| Formula | System | Functional | Remark | Result |
|---|---|---|---|---|
| supported Sn_6 cluster on a single layer of MoSe₂ | best structure from the search, no reaction with the substrate | HSE06+D3(BJ)//r2SCAN+rVV10 | the same calculation in r2SCAN+rVV10 missed its lab check | binding energy per atom relative to isolated adatoms (positive = bound) 1.55 eV; binding energy per atom relative to free atoms (positive = bound) 2.87 eV; fragmentation energy, N → 4 + 2 atoms, both fragments adsorbed 2.25 eV |
| CdF₂ (111) surface | reaction Cd(CO)* + CO(g) → Cd(CO)2* at a top Cd atom (originally bonded to 7 F), in-plane supercell area: 1.50 nm2 | rev-vdW-DF2//r2SCAN+rVV10 | not checked against measurements; a state may be metastable | ΔE of ligand uptake 1.71 eV |